ScAl3C3 in P63/mmc was studied in r2SCAN0, where its theoretical direct gap E_g,dir equals 3.213 eV.

Ba3SrZn4In4 in Pm was studied in PET-OMAD-S (machine-learned potential), where its ΔE_f equals -0.35 eV atom⁻¹.